Simulation summary

Q: What does r²SCAN give for the (010) facet of Ba5Ti2Tc2O13 (space group Cmcm, orthorhombic)?
A: The surface formation energy is 0.42 J/m².

Q: What does r²SCAN give for the (100) facet of zirconia (space group C2/m, monoclinic)?
A: The surface formation energy is 0.73 J/m².
Experimentally, ZrO2 (amorphous) has a mean surface energy of 0.5 J/m² (surface in air, drop solution calorimetry).